When intermetallic Ti₃Pb (space group #63) is calculated with r2SCAN meta-GGA, the a-axis lattice constant is 5.800 Å, the unit-cell edge length b is 10.60 Å, the c lattice constant is 4.785 Å, the ρ_calc is 7.922 g/cm^3, the mean nearest-neighbor separation is 2.826 Å and the average distance from Pb to its 12 nearest neighbors is 2.980 Å. When intermetallic SrMo₃₁ (space group #225) is calculated with r2SCAN meta-GGA, the a-axis lattice constant is 12.69 Å. When a Hf_{Mg} center in MgSiO₃ perovskite (1 in 8) is calculated with DFT (PBEsol), the a-axis lattice constant is 5.033 Å, the unit-cell edge length b is 6.982 Å, the c lattice constant is 4.862 Å, the average distance from the dopant site to its 8 nearest neighbors is 2.218 Å and the atomic volume change ΔΩ/Ω0 is 4.322 %. When Al₄InP₂As₃ (space group #119) is calculated with r2SCAN meta-GGA, the a-axis lattice constant is 4.014 Å and the c lattice constant is 28.44 Å. We ran r2SCAN meta-GGA on intermetallic Ti₃Zn₂Ga (space group #12) and found that its a-axis lattice constant is 3.997 Å, its unit-cell edge length b is 11.98 Å and its c lattice constant is 3.824 Å. We ran HSE06 hybrid DFT on Na2CaGeBr6 (space group R3) and found that its a-axis lattice constant is 7.353 Å and its c lattice constant is 19.71 Å. When Ga₃PAs₂ (space group #12) is calculated with r2SCAN meta-GGA (remark: doubtful: the k-mesh, or the interpolation on it, may be too coarse), the a-axis lattice constant is 6.448 Å. When an Y_{La} center in intermetallic LaAuBi₂ (space group #129) (1 in 8) is calculated with r2SCAN meta-GGA, the a-axis lattice constant is 4.690 Å, the c lattice constant is 10.17 Å, the average distance from the dopant site to its 12 nearest neighbors is 3.353 Å and the atomic volume change ΔΩ/Ω0 is -0.791 %. When O substituting for N (next to 5 Ti and 1 Zr) in ZrTi3N4 (space group Cmmm) (12.5% O) is calculated with r2SCAN meta-GGA, the a-axis lattice constant is 6.155 Å, the unit-cell edge length b is 8.671 Å, the c lattice constant is 3.081 Å, the average distance from the dopant site to its 6 nearest neighbors is 2.278 Å and the atomic volume change ΔΩ/Ω0 is 0.681 %. We ran DFT (PBEsol) on an O_{B} center in iron aluminum boride (Fe₅Al₃B₂) (space group #127) (25% O) and found that its a-axis lattice constant is 8.705 Å, its c lattice constant is 2.744 Å, its average distance from the dopant site to its 6 nearest neighbors is 2.127 Å and its atomic volume change ΔΩ/Ω0 is 2.335 %. When intermetallic BaMgAgGa (space group #160) is calculated with r2SCAN meta-GGA, the a-axis lattice constant is 4.736 Å and the c lattice constant is 17.57 Å. We ran r2SCAN meta-GGA on a Cu_{Ag} center in intermetallic Ru₆IrAg (space group #123) (1 in 4) and found that its a-axis lattice constant is 3.805 Å, its c lattice constant is 7.656 Å, its average distance from the dopant site to its 12 nearest neighbors is 2.677 Å and its atomic volume change ΔΩ/Ω0 is -0.927 %.